CsK2Al3Bi3H3 (R3) was studied in hybrid DFT (HSE06), where its formation energy equals -0.3 eV/atom.

NiLi7 (Fm-3m) was studied in OFR2, where its formation energy equals 0.1 eV/atom.

Within SOGGA11, Cd2SrS3 (Immm) is found to have a formation energy of -1.0 eV/atom.

Within DFT (LDA), Nb3VP4 (P3m1) is found to have a formation energy of -0.9 eV/atom.

CuAgIn2S4 (I-4) was studied in WC, where its formation energy equals -0.5 eV/atom.

BaCuZnGa2 (I-4m2) was studied in DFT (LDA), where its formation energy equals -0.3 eV/atom.

Ni3Ag3Sn2 (P-6m2) was studied in TM, where its formation energy equals 0.0 eV/atom.

Within MACE-MPA-0 (machine-learned potential), Y2MnV3Al4C2 (Fmmm) (remark: not the ground state) is found to have a formation energy of -0.3 eV/atom.